DFT results

Compound, Case, Method, Remark, Result
reaction SiBr₄(g) + Si₂H₆(g) → SiH₃SiBr₃(g) + SiH₃Br(g), -, ωB97M-V//ωB97X-D3(BJ), not checked against measurements, enthalpy change from reactants to products at 298 K -12.4 kJ/mol; reaction free energy ΔG at 100 °C and 1 bar -18.9 kJ/mol; reaction free energy ΔG at 200 °C and 1 bar -20.4 kJ/mol; reaction free energy ΔG at 300 °C and 1 bar -21.7 kJ/mol; reaction free energy ΔG at 400 °C and 1 bar -23.0 kJ/mol
amorphous InGaZnO₄ cooled from the melt at 270 K/ps, "O atom (bonded to 2 Ga and 1 Zn at 1.83 to 1.97 Å), defect-free, quenched sample 4", LAK on r²SCAN geometries, such values missed their lab check; a learned potential made the glass, electric quadrupole coupling constant C_Q of the O-17 nucleus 5.60 MHz